Calculated properties

Compound, Symmetry, System, Functional, Result, measured
cadmium telluride, "I4/mmm, tetragonal", -, HSEsol, calculated energy gap 0.00 eV, CdTe (F-43m): band gap = 1.56 eV (bulk)
Ag1 Bi1 Li2, "F-43m, cubic", uniaxial strain ε = +1.5% along [001], DFT-r2SCAN, electronic DOS in a window of about ±0.2 eV centered on the Fermi energy 0.021 states/eV per atom; strain energy 0.127 meV per atom; uniaxial stress (tension positive) 0.175 GPa, -
L10 NiPt, P4/mmm, -, EAM (force field), volume per atom 12.6 Å^3/atom, -
Ba4 Nb2 O9, "P6_3/m, hexagonal", "+2.4% (0001) biaxial strain, out-of-plane dimension fixed", PBE0, calculated energy gap 5.89 eV, -